- amorphous SiO$_{2}$ with 4.1 OH per 100 Å² of surface, reaction O-[C4H12NSi]* + MoCl5 → O-MoCl4* + [C4H12NSi]Cl at a full inhibitor layer of bis(dimethylamino)dimethylsilane (bound by SiMe2(NMe2)2 + H* → SiC4H12N* + C2H7N; 2.1 per nm²), less one molecule per cell,, 10 Pa gas pressure, 1.45 nm² cell: transition-state theory on rev-vdW-DF2//r2SCAN+rVV10 (remark: not checked against measurements; one patch of a glass that a learned potential made; the reference layer relaxed to a lower form; the slab has a lower form; with estimated vibrations) log10 of the forward rate constant from the adsorbed state (s⁻¹) at 400 °C -3.7
- pristine W(110), Mo(C6H6)2 adsorbed on a full inhibitor layer of (dimethylamino)trimethylsilane (bound by SiMe3(NMe2) → SiC5H14N* + ½ H2; 2.0 per nm²), less one molecule per cell,, 1.48 nm² of surface per supercell: r2SCAN+rVV10 (remark: not checked against measurements; a structure isn't fully relaxed) non-dissociative adsorption energy (negative if bound) -3.51 eV
- diamond cubic Si (Fd-3m), interstitial B, net spin 0 μB at charge +1 and 1 μB at charge 0: DD-r2SCAN (remark: one charge is never the lowest (negative U); such values missed their lab check) reorganization energy in charge state +1, from the optimized geometry of charge state 0 0.69 eV, Huang–Rhys factor in charge state +1, starting from the geometry of charge state 0 24, ħΩ (charge +1, +1/0 configuration coordinate) 29 meV, ħΩ (charge 0, +1/0 configuration coordinate) 22 meV, emission bandwidth at 0 K for hole capture by a center of charge 0 0.16 eV
- the gas-phase dissociative ionization e⁻ + SiF3Cl → SiF2Cl + F⁺ + 2 e⁻: B2GP-PLYP-D3(BJ)//ωB97X-D3(BJ) (remark: not checked against measurements) minimum energy thermochemically required for the reaction at 0 K 24.20 eV
- non-crystalline Ga$_{2}$O$_{3}$, H atom (neighbours Ga at 1.57 Å (which has 4 O); nearest O at 2.27 and 2.41 Å) at interstitial H (charge -1; as H on metal; nearest metals Ga at 1.6 Å, Ga at 2.3 Å, Ga at 2.6 Å, Ga at 2.7 Å and Ga at 3.1 Å): LAK on r2SCAN geometries (remark: such values missed their lab check, which had only other elements; a learned potential made the glass; usually not the lowest form at this charge; includes a lasting rearrangement of the glass) ²H quadrupole coupling constant C_Q 0.073 MHz, asymmetry η$_{Q}$ of the quadrupole coupling tensor 0.18
- rutile TiO2 (P42/mnm), Fe on Ti's site, charge +1, spin 3/2, about C2v symmetry, nucleus: O with 1 Fe at 1.77 Å and 2 Ti at 2.11 Å, 1.77 Å from the atom with the most spin: hybrid DFT (HSE06) (remark: this charge is never the stable one; the ground state is unsure) ¹⁷O principal hyperfine coupling constant (smallest in magnitude) -10.3 MHz, oxygen-17 hyperfine interaction tensor eigenvalue with the middle absolute value 16.3 MHz, largest-magnitude principal value of the ¹⁷O hyperfine tensor -22.2 MHz, A$_{iso}$^core(¹⁷O) 1.59 MHz
- amorphous In-Ga-Zn oxide (In:Ga:Zn = 1:1:2), O atom (bonded to 1 In, 1 Ga and 1 Zn at 1.78 to 2.13 Å), defect-free, quenched sample 1: r2SCAN with semicore states (remark: such values missed their lab check; a learned potential made the glass; the sign means little, as η is near 1) electric quadrupole coupling constant C_Q of the O-17 nucleus -3.82 MHz
- polar orthorhombic (Pca21) ZrO2 with Y on 12.5% of the cation sites and Nb on 12.5% of the cation sites, stress-free, one quasi-random Zr24Y4Nb4O64 cell: r2SCAN+rVV10 (remark: not checked against measurements) a-axis length 5.283 Å, lattice parameter b 5.075 Å, c 5.102 Å